PBE predicts that Ge3MoSi5W3 (No. 8) (+1.6% uniaxial deformation along [001], cell otherwise fixed) has a mean distance to the nearest neighbour of 2.634 Å, a shortest distance from W to its first shell of neighbours of 2.629 Å and a longest distance from W to its first shell of neighbours of 2.782 Å.
PBEsol gives a two-dimensional crystal of ClInO a mean distance to the nearest neighbour of 2.272 Å, a height between the outermost atoms of 5.603 Å, a lattice constant a of 3.522 Å, a lattice constant b of 4.106 Å and a mean distance from the In site to its 4 nearest neighbours of 2.187 Å.